DFT results

WC run on HgPbS2 in P-4m2 finished: average volume per atom = 29.9 Å³ per atom
BEEF-vdW run on Hg3Zn2Te5 in I-4m2 (remark: doubtful: the differences between the cells may be largely numerical noise or rounding; without LO-TO splitting) finished: highest optical phonon frequency at Γ = 170 1/cm
DFT (PBEsol) run on Al3PSb2 in P3m1, +1.6% uniaxial strain along [0001] finished: lowest optical phonon frequency at Γ (imaginary shown as negative) = 35.46 1/cm, directionally averaged lattice thermal conductivity κL at 300 K = 18.74 W/(m·K), lattice contribution to the thermal conductivity normal to the c axis at 300 K = 21.27 W/(m·K), average lattice thermal conductivity of the isotopically pure crystal at 300 K = 18.99 W/(m·K)
DFT (r2SCAN) run on GaPtNb in No. 216 finished: lattice parameter a = 6.027 Å, mass per unit volume = 10.85 g/cm3, mean nearest-neighbor separation = 2.610 Å
SevenNet-l3i5 (machine-learned potential) run on SnZrVWS₈ in No. 2 finished: K0 = 31 GPa
HISS run on Nb₂Hf₂CN₂ in No. 44 finished: average volume per atom = 12.6 Å³ per atom
PET-MAD-S 1.6 (machine-learned potential) run on ZrAl3-type Pd3In in I4/mmm, -1% biaxial strain in the (100) plane (remark: without LO-TO splitting) finished: highest optical phonon frequency at Γ = 202 1/cm
HISS run on CsSbBr₆ in No. 148, in the unit cell of CsSbCl₆ finished: calculated minimum direct band gap = 2.742 eV
PET-OMat-S (machine-learned potential) run on PbSnZn₂Sb₄ in No. 82, under 3 GPa pressure (remark: without LO-TO splitting) finished: highest optical phonon frequency at Γ = 212 1/cm
hybrid DFT (HSE06) run on CGeSi₄ in No. 8 (remark: doubtful: it includes the strain energy of another functional's geometry) finished: formation energy per atom = 0.21 eV atom⁻¹
MS-PBEl run on La2YO3 in C2/m finished: near-Fermi-level density of states (DOS, window half-width ≈ 0.4 eV) = 0.394 states/eV per atom
AM05 run on Zn₄OTe₃ in No. 215, +3% equibiaxial strain in (001) finished: average volume per atom = 23.7 Å³ per atom
DFT (PBEsol) run on cubic double perovskite NbAlSr₂O₆, uniaxial strain ε = +3% along [111] finished: average volume per atom = 11.9 Å³ per atom
DFT (r2SCAN) run on ordered Sc₀.₂₅In₀.₂₅Ga₀.₅N in No. 8 finished: highest Γ-point phonon frequency of the simulation cell = 662.2 1/cm
DFT (r2SCAN) run on SnPd₂Ag in No. 99 finished: average volume per atom = 17.4 Å³ per atom
DFT (r2SCAN) run on AlAuSe₂ in No. 166 finished: calculated band-gap energy = 1.48 eV